Computed values

Q: What does rev-vdW-DF2//r2SCAN+rVV10 give for the etch step (*N)HfF3 + HF(g) + H2O(g) → *NH + HfF4(g) + H2O(g) (HF breaking the last Hf-N back bond, with H2O as the proton's relay; once the site has reacted with 2 HF; Hf in place of the reacting Si atom; the site also has a dative bond to *NH2) on NH2/NH-terminated β-Si3N4(0001) (6.0 NH2/nm², 6.0 NH/nm²) (A_cell = 1.50 nm²) (remark: not checked against measurements)?
A: The co-adsorption energy of both molecules before reaction (negative if bound) is -1.45 eV, the reaction energy (from the separated reactants to the separated products) is 0.33 eV, the reaction energy (from the separated reactants to the adsorbed products, before desorption) is -1.92 eV and the desorption energy of both gaseous products is 2.25 eV.

Task: estimate the rev-vdW-DF2//r2SCAN+rVV10 result for the reaction O-VOCl2* + H2O + H2O → O-VOCl(OH)* + HCl + H2O (co-reactant's ligand exchange; following O-H* + VOCl3 → O-VOCl2* + HCl; the grafted V is bonded to one O of the surface) on OH-terminated α-cristobalite SiO2(101), 4.9 single SiOH/nm² (in-plane supercell area 1.63 nm²) (remark: not checked against measurements).
Answer: co-adsorption energy of both molecules before reaction (negative if bound) -1.10 eV, reaction energy (from the separated reactants to the separated products) 0.07 eV, reaction energy (from the separated reactants to the adsorbed products, before desorption) -0.60 eV and desorption energy of both gaseous products 0.67 eV

Q: What does r2SCAN+rVV10 give for the etch step (*Ge)GeCl3 + HF(g) + H2O(g) → *GeH + GeCl3F(g) + H2O(g) (HF breaking the last Ge-Ge back bond, with H2O as the proton's relay) on H/Ge(111) at a coverage of one H on every top-layer Ge atom (A_cell = 1.25 nm²) (remark: not checked against measurements)?
A: The co-adsorption energy of both molecules before reaction (negative if bound) is -0.91 eV, the reaction energy (from the separated reactants to the separated products) is 0.48 eV, the reaction energy (from the separated reactants to the adsorbed products, before desorption) is -0.02 eV and the desorption energy of both gaseous products is 0.50 eV.